DFT results

[harmonic transition-state theory on r2SCAN+rVV10//rev-vdW-DF2] the reaction cyclo[CH2CHCHCHCHCHCHCH]* + O* → cyclo[CHCHCHCHCHCHCHCH]* + OH* on Cu(111) (remark: the same calculation in rev-vdW-DF2 missed its lab check on barriers): lg(kf/s⁻¹) at 200 °C, site-normalised, unit coverages = 8.1, lg(kf/s⁻¹) at 300 °C, site-normalised, unit coverages = 9.0, lg(kf/s⁻¹) at 400 °C, site-normalised, unit coverages = 9.6, log10 of the site-normalized backward rate constant in s⁻¹ at unit coverages, 300 °C = 1.3
[harmonic transition-state theory on r2SCAN+rVV10//rev-vdW-DF2] the reaction Pt(PF3)4* → Pt(PF3)3* + PF3* on Si-terminated PtSi(011) (axes b < a < c) (remark: the same calculation in rev-vdW-DF2 missed its lab check on barriers; DFT didn't follow the whole path): lg(k_fwd/s⁻¹) at 200 °C = 8.8, lg(k_fwd/s⁻¹) at 300 °C = 9.4, lg(k_fwd/s⁻¹) at 400 °C = 9.9, log10 of the site-normalized backward rate constant in s⁻¹ at unit coverages, 300 °C = 0.8, log10 of the fraction of gas-phase collisions with the surface that lead to reaction at 300 °C = -2.5